At the PBEsol level, CsScSTe in No. 160 shows an atomic volume of 29.3 Å3/atom.